{"compound": "Gd,Si-codoped polar orthorhombic (Pca2_1) ZrO2 with Gd on 6.25% and Si on 3.12% of the cation sites and compensating vacancies on 1.56% of the O sites", "system": "stress-free, one quasi-random Zr29Gd2SiO63 cell, uniform polarization reversal through the tetragonal structure", "method": "r2SCAN+rVV10", "remark": "not checked against measurements", "switching barrier [meV per formula unit]": 37.2, "energy of the reversed state relative to the start, with the dopants left in place [meV per formula unit]": 35.6, "spontaneous polarization (half the charge switched along c) [μC/cm²]": 41.3}
{"compound": "one layer of pseudomorphic Pd on Cu(100)", "method": "DFT-PBEsol", "remark": "the added element's arrangement is assumed", "work function [eV]": 5.21}
{"compound": "As2Se3", "space_group": "#12", "system": "P incorporated on the Se sublattice, on the 4i site with 3 As neighbours at a mean 2.64 Å", "method": "hybrid DFT (HSE06)", "remark": "this method missed its lab check", "highest stable charge [e]": 1, "lowest stable charge [e]": -1}
{"compound": "the reaction Ti(CH3CH(CH3)O)2(NH)* → Ti(CH3CH(CH3)OH)(CH3CH(CH3)O)N* on N/Ti-terminated TiN(100)", "method": "rev-vdW-DF2", "remark": "this method puts whole depositions too far uphill", "reaction energy (each species adsorbed separately) [eV]": 1.60}
{"compound": "a-InGaZnO (In:Ga:Zn = 4:1:1)", "system": "In atom (bonded to 7 O at 2.17 to 2.63 Å), defect-free, quenched sample 4", "method": "LAK on r2SCAN geometries", "remark": "such values missed their lab check, which had only other elements; a learned potential made the glass; the sign means little, as η is near 1", "quadrupole coupling C_Q of ¹¹⁵In [MHz]": 157}
{"compound": "electron-attachment-induced cleavage of vapor-phase SiH3(NCO) into neutral SiH2(NCO) and the atomic hydrogen anion", "method": "B2GP-PLYP-D3(BJ)//ωB97X-D3(BJ)", "remark": "not checked against measurements", "thermochemical threshold energy at 0 K [eV]": 3.32}
{"compound": "clean (110) surface of tungsten", "system": "bis(ethylcyclopentadienyl)ruthenium adsorbed on a full inhibitor layer of butanethiol (bound by BuSH → C4H9* + S* + ½ H2; 2.7 per nm²), less one molecule per cell,, 1.48 nm² cell", "method": "transition-state theory on optB88-vdW//r2SCAN+rVV10", "remark": "not checked against measurements; with estimated vibrations", "Arrhenius activation energy of molecular desorption (250 °C) [eV]": 1.88, "log10 of the rate constant of molecular desorption in s⁻¹ (150 °C)": -3.7, "log10 of the rate constant of molecular desorption in s⁻¹ (250 °C)": 0.6, "log10 of the rate constant of molecular desorption in s⁻¹ (350 °C)": 3.5}
{"compound": "the aqueous cleavage of the Ti-N bond of Ti(OH)3-NHTi(OH)3 (a cluster model of the oxidised surface of a nitride of Ti) by two HF", "system": "3 further explicit waters, etchant at 1 mol/L, its parts already together, a path on which the metal first binds the new group", "method": "ωB97M-V/SMD//B3LYP-D4", "remark": "this method missed its lab check; no saddle was found, so a constrained structure stands in for it; includes the metal's uptake of water; the metal may hold too few waters; forms with a further bridge, which can be much lower, were left out", "Gibbs energy of the third transition state relative to the separated reactants (Ti-N breaks, 25 °C) [kJ/mol]": -58.6}
{"compound": "Ru(C4H6)(CO) → Ru(C4H6) + CO (gas phase)", "system": "ligand: butadiene", "method": "PBE0-D3(BJ)//ωB97X-D3(BJ)", "remark": "not checked against measurements", "bond dissociation energy at 0 K [eV]": 2.44}
{"compound": "neutral Mg atom interacting with a neutral Te atom in vacuum", "system": "lowest electronic state found, relative to the separate atoms", "method": "scalar-relativistic ωB97M-V", "remark": "not checked against measurements; the basis may hold a barely bound electron too tightly", "interaction energy (0.4 Å apart) [eV]": 2234.2}
{"compound": "gaseous Al(OH)3⁻", "system": "doublet, anion of: trihydroxoaluminium", "method": "ωB97X-D3(BJ)", "remark": "the ion is at best metastable", "zero-point energy [eV]": 1.071, "lowest harmonic wavenumber [cm-1]": 78, "highest harmonic wavenumber [cm-1]": 3919}
{"compound": "N_O in a-InGaZnO4 (cooling rate 3 K/ps)", "system": "at an O site originally bonded to Ga at 1.89 Å, Ga at 1.89 Å, Ga at 1.92 Å, Fermi level at the conduction band minimum, against ½N2 and ½O2", "method": "HSE06 (relaxed in HSE06)", "remark": "a learned potential made the glass; not checked against measurements, and a related check on crystals missed; one site in one model", "formation energy (charge -1) [eV]": 3.46}
{"compound": "clean MgO(100)", "system": "C atom (bonded to 3 H and Al; one of 2 alike) of intact adsorbed AlMe2Cl, coverage 0.71 per nm²", "method": "r2SCAN+rVV10", "shortest bond length C-H [Å]": 1.09, "longest bond length C-H [Å]": 1.10, "bond length C-Al [Å]": 1.97, "height above the adsorbate-free surface's top heavy atom [Å]": 2.9}
{"compound": "amorphous In-Ga-Zn oxide (In:Ga:Zn = 1:2:1)", "system": "Ga atom (bonded to 4 O; 3.02 Å from the defect) at interstitial H (charge -1; as H on metal; nearest metals Ga at 1.7 Å, Zn at 1.7 Å, Ga at 2.5 Å, Zn at 2.7 Å and Ga at 3.0 Å)", "method": "DFT (r2SCAN)", "remark": "not checked against measurements; a learned potential made the glass; usually not the lowest form at this charge; includes a lasting rearrangement of the glass; without the cell's charged background, about 0.2 eV higher per unit of positive charge; with the core hole its sign may differ", "initial-state Ga 1s binding-energy shift (relative to its element's mean in the defect-free film) [eV]": 0.09, "initial-state Ga 1s binding-energy shift (relative to the same atom without the defect) [eV]": 0.27}
{"compound": "the aqueous conversion of [Sc(C2H5O7P2)(OH)(H2O)3]⁻ (distorted octahedral, singlet, ligand bound by 2 phosphoryl O, protonated at alcohol O and phosphoryl O) to [Sc(C2H4O7P2)(H2O)4]⁻ (octahedral, singlet, ligand bound by 2 phosphoryl O, protonated at alcohol O)", "system": "balanced by liquid water; ligand, in any protonation state: 1-hydroxyethane-1,1-diphosphonate", "method": "ωB97M-V/SMD//B3LYP-D4 with no outer waters", "remark": "not checked against measurements", "standard Gibbs energy change at 25 °C [kJ/mol]": 14.8}
{"compound": "atomic C on the Al-terminated θ-CuAl2(001) surface", "system": "1.4 C atoms/nm², most stable site", "method": "BEEF-vdW on rescaled rev-vdW-DF2 geometries", "remark": "the same calculation in rev-vdW-DF2 missed its lab check on pure metals", "adsorption energy (C taken from gaseous CH4 minus 2 H2, negative if exothermic) [eV]": 2.11}